DFT results

r2SCAN+rVV10 gives potassium lithium beryllium telluride (KLiBeTe2) [I-4m2, #119] a formation energy of -0.89 eV per atom.

DFT-HSE06 predicts that K2MgNbF6 [Fm-3m] has a computed band gap of 2.37 eV.

DFT-r2SCAN gives chromium(III) hydride [R-3c, #167] a net magnetic moment of 0.00 μB per atom.

DFT-r2SCAN gives Sr2FeTiO6 [P4/mmm] a volume of 11.6 Å³ per atom.